{"formula": "Ga2In2Te9Tl2", "sg": "P-4", "xc": "HSE06", "calculated smallest direct band-gap energy Eg,dir [eV]": 1.49}
{"formula": "Cs2Zn3Te4", "sg": "Ibam", "xc": "HSE06", "calculated smallest direct band-gap energy Eg,dir [eV]": 2.67}
{"formula": "In3Se4", "sg": "P1", "xc": "HSE06", "calculated smallest direct band-gap energy Eg,dir [eV]": 1.38}
{"formula": "F6HgSi", "sg": "Fm-3m", "xc": "HSE06", "calculated smallest direct band-gap energy Eg,dir [eV]": 5.59, "calculated SOC-corrected band gap [eV]": 5.36}
{"formula": "NaInBiSb3", "sg": "Pnma", "xc": "HSE06", "calculated smallest direct band-gap energy Eg,dir [eV]": 0.67}
{"formula": "YAg3Se3", "sg": "R-3", "xc": "HSEsol", "calculated smallest direct band-gap energy Eg,dir [eV]": 1.55, "theoretical density [g/cc]": 6.72, "energy relative to competing phases [meV atom⁻¹]": 12}
{"formula": "B8Cl2INaO18Sc2Sr4", "sg": "P4_2nm", "xc": "r2SCAN", "calculated smallest direct band-gap energy Eg,dir [eV]": 4.67}
{"formula": "AlGeSe", "sg": "R-3m", "xc": "r2SCAN+D4", "calculated smallest direct band-gap energy Eg,dir [eV]": 1.24}